Within PBEsol, Ag₂SbS₃ (No. 44) (remark: without LO-TO splitting) is found to have a highest phonon wavenumber at q = 0 (without LO–TO splitting) of 322 cm-1.
Within LDA, SrMg₅Sb₄ (No. 164) is found to have a formation energy from the elements of -0.60 eV/atom.